Calculated properties

Rb₃Al₂Bi₃ [#63]
functional: r²SCAN+rVV10
average Bader charge of Rb: 0.74 e
average Bader charge of Al: 1.28 e
average Bader charge of Bi: -1.59 e

La6Ir4Ag [Cmcm]
functional: r2SCAN meta-GGA
average Bader charge of La: 1.35 e
average Bader charge of Ir: -1.73 e
average Bader charge of Ag: -1.23 e

YAgZnF₆ [#163]
functional: r2SCAN meta-GGA
average Bader charge of Ag: 0.82 e
average Bader charge of Y: 2.39 e
average Bader charge of Zn: 1.51 e
average Bader charge of F: -0.79 e

RbFe(HPO₃)₂ [#186]
functional: r²SCAN+U
average Bader charge of Rb: 0.90 e
average Bader charge of Fe: 2.08 e
average Bader charge of H: -0.58 e
average Bader charge of P: 3.68 e
average Bader charge of O: -1.53 e

NpSe₂Br₂ [#12]
functional: r²SCAN+rVV10
average Bader charge of Np: 1.96 e
average Bader charge of Se: -0.37 e
average Bader charge of Br: -0.61 e

FeRu₄Zn₂Ge [#123]
functional: r2SCAN meta-GGA
average Bader charge of Fe: 0.56 e
average Bader charge of Ru: -0.40 e
average Bader charge of Zn: 0.37 e
average Bader charge of Ge: 0.31 e

TiCo₆Ge₆ [#191]
functional: r2SCAN meta-GGA
average Bader charge of Ti: 1.41 e
average Bader charge of Co: -0.19 e
average Bader charge of Ge: -0.05 e

Ce₃Sn [#221]
functional: r2SCAN meta-GGA
average Bader charge of Ce: 0.59 e
average Bader charge of Sn: -1.77 e

C₁₃H₈N₂O₅ [#43]
functional: r²SCAN+rVV10
average Bader charge of C: 0.11 e
average Bader charge of H: 0.11 e
average Bader charge of O: -0.63 e
average Bader charge of N: 0.37 e

Sc4CuZn2Ga [R-3m]
functional: r2SCAN meta-GGA
average Bader charge of Sc: 1.46 e
average Bader charge of Cu: -1.60 e
average Bader charge of Zn: -1.31 e
average Bader charge of Ga: -1.61 e

MnAu8Ga2 [C2/m]
functional: r2SCAN meta-GGA
average Bader charge of Mn: 1.09 e
average Bader charge of Au: -0.32 e
average Bader charge of Ga: 0.73 e

Mn₂FeSn [#44]
functional: r2SCAN meta-GGA
average Bader charge of Mn: 0.29 e
average Bader charge of Fe: -0.11 e
average Bader charge of Sn: -0.48 e

La₆YTe₈ [#225]
functional: r²SCAN+rVV10
average Bader charge of La: 1.55 e
average Bader charge of Y: 1.78 e
average Bader charge of Te: -1.39 e

La₂Pt₄Ge₃As [#115]
functional: r2SCAN meta-GGA
average Bader charge of La: 1.66 e
average Bader charge of Pt: -1.02 e
average Bader charge of Ge: 0.27 e
average Bader charge of As: -0.07 e

C₁₄H₁₃N₃O₂S [#2]
functional: r²SCAN+rVV10
average Bader charge of C: 0.29 e
average Bader charge of H: 0.06 e
average Bader charge of O: -1.17 e
average Bader charge of N: -0.94 e
average Bader charge of S: 0.30 e

BaCuAuGe₂ [#119]
functional: r2SCAN meta-GGA
average Bader charge of Ba: 1.27 e
average Bader charge of Cu: -0.03 e
average Bader charge of Au: -0.74 e
average Bader charge of Ge: -0.25 e

Nb2Se2S [P21/m]
functional: r2SCAN meta-GGA
average Bader charge of Nb: 1.41 e
average Bader charge of Se: -0.89 e
average Bader charge of S: -1.05 e

Mg₃NiPd₂In₃ [#189]
functional: r2SCAN meta-GGA
average Bader charge of Mg: 1.57 e
average Bader charge of Ni: -0.89 e
average Bader charge of Pd: -1.62 e
average Bader charge of In: -0.20 e

Ba₂CeThP₄ [#10]
functional: r²SCAN+rVV10
average Bader charge of Ba: 1.33 e
average Bader charge of Ce: 1.74 e
average Bader charge of Th: 2.09 e
average Bader charge of P: -1.62 e

La₄Ir₂Sb [#63]
functional: r2SCAN meta-GGA
average Bader charge of La: 1.36 e
average Bader charge of Ir: -1.88 e
average Bader charge of Sb: -1.68 e

BaMgAg₂Ga [#44]
functional: r2SCAN meta-GGA
average Bader charge of Ba: 1.23 e
average Bader charge of Mg: 1.38 e
average Bader charge of Ag: -0.85 e
average Bader charge of Ga: -0.91 e

Cs2CaV2O7 [P21/c]
functional: r2SCAN meta-GGA
average Bader charge of Cs: 0.87 e
average Bader charge of Ca: 1.66 e
average Bader charge of V: 2.24 e
average Bader charge of O: -1.12 e

Sc₃Au₂Al₄ [#12]
functional: r2SCAN meta-GGA
average Bader charge of Sc: 1.52 e
average Bader charge of Au: -2.73 e
average Bader charge of Al: 0.23 e

Mg2Ir4In2B [I4/mmm]
functional: r2SCAN meta-GGA
average Bader charge of Mg: 1.63 e
average Bader charge of Ir: -1.14 e
average Bader charge of In: 0.67 e
average Bader charge of B: -0.03 e

DyNiB₄ [#139]
functional: r2SCAN meta-GGA
average Bader charge of Dy: 1.78 e
average Bader charge of Ni: -0.10 e
average Bader charge of B: -0.42 e

PbCdInBr₅ [#15]
functional: r²SCAN+rVV10
average Bader charge of Pb: 1.21 e
average Bader charge of Cd: 1.03 e
average Bader charge of In: 0.77 e
average Bader charge of Br: -0.60 e

Dion–Jacobson CsNdTa₂O₇ [#123]
functional: r2SCAN meta-GGA
average Bader charge of Cs: 0.90 e
average Bader charge of Nd: 2.26 e
average Bader charge of Ta: 2.98 e
average Bader charge of O: -1.30 e

Lu3RuO7 [Amm2]
functional: r2SCAN meta-GGA
average Bader charge of Lu: 2.23 e
average Bader charge of Ru: 2.16 e
average Bader charge of O: -1.26 e

CrCuAl₂ [#123]
functional: r2SCAN meta-GGA
average Bader charge of Cr: -0.30 e
average Bader charge of Cu: -1.24 e
average Bader charge of Al: 0.77 e

RbZrS₂F [#11]
functional: r²SCAN+rVV10
average Bader charge of Rb: 0.86 e
average Bader charge of Zr: 2.35 e
average Bader charge of S: -1.22 e
average Bader charge of F: -0.78 e

HfZr₆Al [#123]
functional: r2SCAN meta-GGA
average Bader charge of Hf: -0.48 e
average Bader charge of Zr: 0.28 e
average Bader charge of Al: -1.23 e

Ir8Pd [I4/mmm]
functional: r2SCAN meta-GGA
average Bader charge of Ir: 0.00 e
average Bader charge of Pd: 0.02 e